Calculated properties

CaCeN<sub>2</sub> (space group I4<sub>1</sub>/amd, #141) by r²SCAN → r2SCAN E<sub>g</sub> w/o SOC 1.53 eV
Ca<sub>3</sub>HgBr<sub>8</sub> (space group R-3m, #166) by r²SCAN → r2SCAN E<sub>g</sub> w/o SOC 2.15 eV
C<sub>15</sub>H<sub>14</sub>N<sub>2</sub>O<sub>2</sub>S (space group P-1, #2) by r²SCAN → r2SCAN E<sub>g</sub> w/o SOC 2.38 eV
C<sub>7</sub>H<sub>6</sub>Br<sub>2</sub>N<sub>4</sub>Zn (space group P2<sub>1</sub>/c, #14) by r²SCAN → r2SCAN E<sub>g</sub> w/o SOC 3.34 eV
C<sub>4</sub>H<sub>4</sub>N<sub>6</sub>O<sub>2</sub> (space group P2<sub>1</sub>/c, #14) by r²SCAN → r2SCAN E<sub>g</sub> w/o SOC 1.40 eV
C10H9Cl2NO3 (space group P-1) by r²SCAN → r2SCAN E<sub>g</sub> w/o SOC 2.30 eV
ordered In<sub>0.5</sub>Ga<sub>0.5</sub>S (space group I4/mcm, #140) by r²SCAN → r2SCAN E<sub>g</sub> w/o SOC 0.20 eV
C<sub>24</sub>H<sub>20</sub>BCs (space group I-42m, #121) by r²SCAN → r2SCAN E<sub>g</sub> w/o SOC 4.05 eV
Sr2P7Br (space group P21/m) by r²SCAN → r2SCAN E<sub>g</sub> w/o SOC 1.73 eV
C10H14N3NaO5S (space group P-1) by r²SCAN → r2SCAN E<sub>g</sub> w/o SOC 2.75 eV
Cs2AgNbS4 (space group Fddd) by r²SCAN → r2SCAN E<sub>g</sub> w/o SOC 2.52 eV
AuSbS<sub>2</sub> (space group R-3m, #166) by r²SCAN → r2SCAN E<sub>g</sub> w/o SOC 0.60 eV